First-principles data

- Ni₂Pt₆Ga (P4₂/mnm, #136): r2SCAN meta-GGA plasma frequency ω_p 4.26 eV, v_F,rms 3.80 ×10⁵ m/s, ρ·λ 11.4 ×10⁻¹⁶ Ω m², ω_p,min 4.22 eV, maximum Drude plasma frequency 4.34 eV, ρλ product along the best axis 10.1 ×10⁻¹⁶ Ω m²
- La₂Rh₄IrB₄ (Fmmm, #69): r2SCAN meta-GGA plasma frequency ω_p 2.70 eV, v_F,rms 3.42 ×10⁵ m/s, ρ·λ 24.5 ×10⁻¹⁶ Ω m², ω_p,min 1.71 eV, maximum Drude plasma frequency 3.68 eV, ρλ product along the best axis 14.4 ×10⁻¹⁶ Ω m²
- BaRh₆Bi₄ (P6̄m2, #187): r2SCAN meta-GGA plasma frequency ω_p 2.83 eV, v_F,rms 3.51 ×10⁵ m/s, ρ·λ 24.0 ×10⁻¹⁶ Ω m², ω_p,min 2.72 eV, maximum Drude plasma frequency 3.02 eV, ρλ product along the best axis 21.7 ×10⁻¹⁶ Ω m²
- Y6C3S2 (C2/m): r2SCAN meta-GGA plasma frequency ω_p 2.21 eV, v_F,rms 3.53 ×10⁵ m/s, ρ·λ 38.7 ×10⁻¹⁶ Ω m², ω_p,min 2.03 eV, maximum Drude plasma frequency 2.47 eV, ρλ product along the best axis 30.7 ×10⁻¹⁶ Ω m²
- Mo₃OsBe₈ (P3m1, #156): r2SCAN meta-GGA plasma frequency ω_p 4.08 eV, v_F,rms 5.06 ×10⁵ m/s, ρ·λ 15.8 ×10⁻¹⁶ Ω m², ω_p,min 3.84 eV, maximum Drude plasma frequency 4.51 eV, ρλ product along the best axis 13.4 ×10⁻¹⁶ Ω m²
- La₆CoRhPt₂ (R3, #146): r2SCAN meta-GGA plasma frequency ω_p 2.25 eV, v_F,rms 2.68 ×10⁵ m/s, ρ·λ 28.9 ×10⁻¹⁶ Ω m², ω_p,min 2.22 eV, maximum Drude plasma frequency 2.30 eV, ρλ product along the best axis 27.1 ×10⁻¹⁶ Ω m²
- Ba₂Ga₃Al₅ (Ibam, #72): r2SCAN meta-GGA plasma frequency ω_p 3.38 eV, v_F,rms 6.59 ×10⁵ m/s, ρ·λ 30.2 ×10⁻¹⁶ Ω m², ω_p,min 2.02 eV, maximum Drude plasma frequency 4.01 eV, ρλ product along the best axis 22.5 ×10⁻¹⁶ Ω m²
- Ta2W (Cmcm): r2SCAN meta-GGA plasma frequency ω_p 6.63 eV, v_F,rms 5.96 ×10⁵ m/s, ρ·λ 7.16 ×10⁻¹⁶ Ω m², ω_p,min 5.72 eV, maximum Drude plasma frequency 7.64 eV, ρλ product along the best axis 5.29 ×10⁻¹⁶ Ω m²
- Ag₆HgF₁₂ (R3̄, #148): r2SCAN meta-GGA plasma frequency ω_p 0.77 eV, v_F,rms 0.93 ×10⁵ m/s, ρ·λ 86.6 ×10⁻¹⁶ Ω m², ω_p,min 0.70 eV, maximum Drude plasma frequency 0.89 eV, ρλ product along the best axis 66.6 ×10⁻¹⁶ Ω m²
- La₅Al₉ (R3̄m, #166): r2SCAN meta-GGA plasma frequency ω_p 2.66 eV, v_F,rms 3.03 ×10⁵ m/s, ρ·λ 23.5 ×10⁻¹⁶ Ω m², ω_p,min 2.51 eV, maximum Drude plasma frequency 2.73 eV, ρλ product along the best axis 22.8 ×10⁻¹⁶ Ω m²
- YRhSi₂ (Cmcm, #63): r2SCAN meta-GGA plasma frequency ω_p 5.16 eV, v_F,rms 6.54 ×10⁵ m/s, ρ·λ 12.9 ×10⁻¹⁶ Ω m², ω_p,min 2.97 eV, maximum Drude plasma frequency 6.38 eV, ρλ product along the best axis 8.56 ×10⁻¹⁶ Ω m²
- LaIrSn₅ (P4/mmm, #123): r2SCAN meta-GGA plasma frequency ω_p 3.94 eV, v_F,rms 5.26 ×10⁵ m/s, ρ·λ 18.4 ×10⁻¹⁶ Ω m², ω_p,min 3.79 eV, maximum Drude plasma frequency 4.01 eV, ρλ product along the best axis 17.3 ×10⁻¹⁶ Ω m²